crystal, symmetry, system, method, remark, result
diamond cubic Si, "Fd-3m, cubic", "interstitial Cr, at the energy minimum of the migration path", DFT (r2SCAN), this method missed its lab check, "ΔV_rel (q = +1, E_F = E_V) 7.7 Å^3; relaxation volume in charge state +1 with the Fermi level at the conduction band minimum 4.8 Å^3"
Rh, "Fm-3m, cubic", "vacancy, at the energy minimum of the migration path", DFT-PBEsol, this method missed its lab check, relaxation volume ΔV_rel -4.8 Å^3
HfO2, Pca21, "C on O's site next to a vacancy of O, in the lowest form on its migration path", DFT-PBEsol, a rival form or path lies close; not checked against measurements, "ΔV_rel (q = -2, E_F = E_V) 5.6 Å^3; relaxation volume in charge state -2 with the Fermi level at the conduction band minimum 1.9 Å^3"
sapphire (Al2O3), -, "Cd dopant on an Al site, most stable configuration of each charge state", HSEsol, not checked against measurements, V_rel (q = 0) 10.5 Å^3
zinc blende Si0.5Ge0.5, "F-43m, cubic", "Mn dopant on a Si site, atomically ordered alloy, global-minimum geometry for each charge state q", DD-r2SCAN, not checked against measurements, "ΔV_rel (q = -2, E_F = E_V) 7.8 Å^3; relaxation volume in charge state -2 with the Fermi level at the conduction band minimum 13.1 Å^3; strain derivative of the defect formation energy, dE_f/dε, for biaxial tension in the (001) plane, q = -2, E_F at the VBM -55 meV/%; formation energy change per unit tensile strain under [110] uniaxial stress, q = -2, E_F at the valence band maximum -26 meV/%"
4H-SiC, -, "B–vacancy complex (B(C)–Va(C)), most stable configuration of each charge state", DD-r2SCAN, not checked against measurements, "ΔV_rel (q = -1, E_F = E_V) 2.9 Å^3; relaxation volume in charge state -1 with the Fermi level at the conduction band minimum 2.4 Å^3; strain derivative of the defect formation energy, dE_f/dε, for biaxial tension in the (001) plane, q = -1, E_F at the VBM -18 meV/%; dE_f/dε for uniaxial stress ∥ [100] (ε > 0 in tension, q = -1, E_F = E_VBM, min. over orientations) -88 meV/%; max. dE_f/dε over orientations (uniaxial stress ∥ [100], tensile ε > 0, q = -1, E_F = E_VBM) 138 meV/%"
MgO, Fm-3m, "interstitial H next to interstitial H, in its lowest form at each charge", DFT (r2SCAN), the pair may not be bound; not checked against measurements, "ΔV_rel (q = -2, E_F = E_V) 23.5 Å^3; relaxation volume in charge state -2 with the Fermi level at the conduction band minimum 3.9 Å^3; lower bound over defect orientations of the formation energy change per unit tensile biaxial strain in the (001) plane, charge -2, Fermi level at VBM -403 meV/%; largest (most positive) strain derivative of the formation energy among defect orientations, (001) biaxial tension, charge state -2, Fermi level at the valence band maximum -306 meV/%; dE_f/dε for uniaxial stress ∥ [110] (ε > 0 in tension, q = -2, E_F = E_VBM, min. over orientations) -194 meV/%; max. dE_f/dε over orientations (uniaxial stress ∥ [110], tensile ε > 0, q = -2, E_F = E_VBM) -145 meV/%"
β-Si3N4, -, "Cd dopant on a Si site, most stable configuration of each charge state", hybrid DFT (HSE06), the spin is unsure; not checked against measurements, V_rel (q = 0) 15.7 Å^3
zinc-blende GaAs, F-43m, "C on As's site, in its lowest form at each charge", hybrid DFT (HSE06), -, "ΔV_rel (q = -1, E_F = E_V) -28.1 Å^3; relaxation volume in charge state -1 with the Fermi level at the conduction band minimum -46.9 Å^3; strain derivative of the defect formation energy, dE_f/dε, for biaxial tension in the (001) plane, q = -1, E_F at the VBM 146 meV/%; formation energy change per unit tensile strain under [110] uniaxial stress, q = -1, E_F at the valence band maximum 71 meV/%"
wurtzite ZnO, "P63mc, hexagonal", "Cu–Li complex (Cu(Zn)–Li(Zn)), most stable configuration of each charge state", hybrid DFT (HSE06), not checked against measurements, "V_rel (q = 0) -3.3 Å^3; formation energy sensitivity to equibiaxial tensile strain in the (001) plane for the defect with charge 0, ∂E_form/∂ε 24 meV/%; strain sensitivity of the defect formation energy under [100] uniaxial tensile stress, signed minimum over orientations (q = 0) -1 meV/%; rate of change of the formation energy with uniaxial-stress tensile strain along [100], q = 0, highest value over orientations 22 meV/%"
zinc blende AlAs, "F-43m, cubic", "Si–H complex (Si(Al)–H(i)), most stable configuration of each charge state", hybrid DFT (HSE06), the pair may not be bound; not checked against measurements, "ΔV_rel (q = +2, E_F = E_V) 7.1 Å^3; relaxation volume in charge state +2 with the Fermi level at the conduction band minimum 0.4 Å^3; lower bound over defect orientations of the formation energy change per unit tensile biaxial strain in the (001) plane, charge +2, Fermi level at VBM -51 meV/%; largest (most positive) strain derivative of the formation energy among defect orientations, (001) biaxial tension, charge state +2, Fermi level at the valence band maximum -27 meV/%; dE_f/dε for uniaxial stress ∥ [110] (ε > 0 in tension, q = +2, E_F = E_VBM, min. over orientations) -42 meV/%; max. dE_f/dε over orientations (uniaxial stress ∥ [110], tensile ε > 0, q = +2, E_F = E_VBM) -6 meV/%"
InGaZnO4, P2/m, "Si on Ga's site next to a vacancy of In, with its cations ordered, in its lowest form at each charge", DFT (r2SCAN), not checked against measurements, "ΔV_rel (q = -2, E_F = E_V) -4.4 Å^3; relaxation volume in charge state -2 with the Fermi level at the conduction band minimum -10.7 Å^3; strain derivative of the defect formation energy, dE_f/dε, for biaxial tension in the (001) plane, q = -2, E_F at the VBM 94 meV/%; formation energy change per unit tensile strain under [100] uniaxial stress, q = -2, E_F at the valence band maximum 24 meV/%"
hexagonal La2O3, P-3m1, "interstitial O, in its lowest form at each charge", DD-r2SCAN, not checked against measurements, "ΔV_rel (q = -2, E_F = E_V) 9.4 Å^3; relaxation volume in charge state -2 with the Fermi level at the conduction band minimum 8.4 Å^3; strain derivative of the defect formation energy, dE_f/dε, for biaxial tension in the (001) plane, q = -2, E_F at the VBM -182 meV/%; formation energy change per unit tensile strain under [100] uniaxial stress, q = -2, E_F at the valence band maximum -35 meV/%"
monoclinic ZrO2, "P21/c, monoclinic", "Sb dopant on a Zr site, most stable configuration of each charge state", DFT (r2SCAN), not checked against measurements, "ΔV_rel (q = -1, E_F = E_V) 11.0 Å^3; relaxation volume in charge state -1 with the Fermi level at the conduction band minimum 10.9 Å^3; strain derivative of the defect formation energy, dE_f/dε, for biaxial tension in the (001) plane, q = -1, E_F at the VBM -152 meV/%; formation energy change per unit tensile strain under [100] uniaxial stress, q = -1, E_F at the valence band maximum -94 meV/%"
α-MoSi2, "I4/mmm, tetragonal", vanadium dopant on a Mo site, DFT-PBEsol, not checked against measurements, relaxation volume ΔV_rel -2.5 Å^3; slope of the defect formation energy versus biaxial strain in the (001) plane (tensile positive) 83 meV/%; strain derivative of the defect formation energy under uniaxial tension along [100] 31 meV/%
wurtzite AlN, -, "Ti–H complex (Ti(Al)–H(i)), most stable configuration of each charge state", DFT (r2SCAN), not checked against measurements, "V_rel (q = 0) 5.7 Å^3; formation energy sensitivity to equibiaxial tensile strain in the (001) plane for the defect with charge 0, ∂E_form/∂ε -96 meV/%; strain sensitivity of the defect formation energy under [100] uniaxial tensile stress, signed minimum over orientations (q = 0) -39 meV/%; rate of change of the formation energy with uniaxial-stress tensile strain along [100], q = 0, highest value over orientations -25 meV/%"
α-Ta, -, Ti at a substitutional site, DFT (r2SCAN), the same calculation in PBEsol missed its lab check, relaxation volume ΔV_rel -1.0 Å^3; slope of the defect formation energy versus biaxial strain in the (110) plane (tensile positive) 12 meV/%; strain derivative of the defect formation energy under uniaxial tension along [100] 3 meV/%
C, Fd-3m, "interstitial H, in its lowest form at each charge", DFT (r2SCAN), -, "ΔV_rel (q = -1, E_F = E_V) 5.5 Å^3; relaxation volume in charge state -1 with the Fermi level at the conduction band minimum 4.6 Å^3; strain derivative of the defect formation energy, dE_f/dε, for biaxial tension in the (001) plane, q = -1, E_F at the VBM -274 meV/%; dE_f/dε for uniaxial stress ∥ [110] (ε > 0 in tension, q = -1, E_F = E_VBM, min. over orientations) -268 meV/%; max. dE_f/dε over orientations (uniaxial stress ∥ [110], tensile ε > 0, q = -1, E_F = E_VBM) -3 meV/%"
wurtzite GaN, "P63mc, hexagonal", "interstitial Ni, most stable configuration of each charge state", DD-r2SCAN, not checked against measurements, "V_rel (q = 0) 12.7 Å^3; formation energy sensitivity to equibiaxial tensile strain in the (001) plane for the defect with charge 0, ∂E_form/∂ε -264 meV/%; strain sensitivity of the defect formation energy under [100] uniaxial tensile stress, signed minimum over orientations (q = 0) -101 meV/%; rate of change of the formation energy with uniaxial-stress tensile strain along [100], q = 0, highest value over orientations -64 meV/%"
hcp Ru, P63/mmc, "vacancy of Ru, in the lowest form on its migration path", RPBE, the same calculation in PBEsol missed its lab check, relaxation volume ΔV_rel -4.1 Å^3
rutile SnO2, "P42/mnm, tetragonal", "vacancy–H complex (Va(Sn)–H(i)), most stable configuration of each charge state", hybrid DFT (HSE06), not checked against measurements, "ΔV_rel (q = -2, E_F = E_V) 7.3 Å^3; relaxation volume in charge state -2 with the Fermi level at the conduction band minimum -10.3 Å^3"
monoclinic Ga2O3, -, "Si–O complex (Si(Ga)–O(i)), most stable configuration of each charge state", hybrid DFT (HSE06), not checked against measurements, "ΔV_rel (q = +1, E_F = E_V) 6.9 Å^3; relaxation volume in charge state +1 with the Fermi level at the conduction band minimum 14.3 Å^3; strain derivative of the defect formation energy, dE_f/dε, for biaxial tension in the (001) plane, q = +1, E_F at the VBM 17 meV/%; formation energy change per unit tensile strain under [100] uniaxial stress, q = +1, E_F at the valence band maximum -5 meV/%"
beta-NiAl, -, Ir dopant on an Al site, DFT-PBEsol, not checked against measurements, relaxation volume ΔV_rel 1.6 Å^3; slope of the defect formation energy versus biaxial strain in the (001) plane (tensile positive) -12 meV/%; strain derivative of the defect formation energy under uniaxial tension along [100] -4 meV/%
Rh2Si, "Pnma, orthorhombic", "off-center O on the Rh site, Rh 4c site with nearest-neighbor Si at 2.47 Å", DFT (r2SCAN), another form has nearly the same energy, point-defect relaxation volume from a 192-site supercell calculation 0.8 Å^3; shortest defect–Si distance 1.74 Å; off-center displacement of the O defect atom 1.17 Å; Bader charge of the O defect atom -1.50 e